Computed values

| Compound | Space group | Functional | Remark | Formation energy per atom [eV/atom] |
|---|---|---|---|---|
| Pb4Cd2O4Br3Cl | P1, No. 1 | LDA | doubtful: it includes the strain energy of another functional's geometry | -1.28 |
| Ba2Zn2Al | C2/m, No. 12 | MACE-MPA-0 (machine-learned potential) | - | -0.18 |